Simulation summary

G₀W₀@r2SCAN run on chalcopyrite AgInSe2, structure from r2SCAN with the rVV10 vdW correction finished: computed E_g = 1.09 eV; vs measured: band gap 1.24 eV (chalcopyrite, 300 K)
HSE06 run on CuMn3O8 (R-3m) finished: computed E_g = 0.61 eV